trigonal intermetallic Y2ScPd3 in P-3m1; DFT-r2SCAN; unscreened plasma energy of free electrons: 5.64 eV; least unscreened plasma energy over polarisations: 5.34 eV; lowest plasmon: 10.99 eV; plasmonic quality −ε1/ε2 at 633 nm: 0.82; sunlight absorbed by an opaque piece: 39 %; daylight through a 10 nm film: 51 %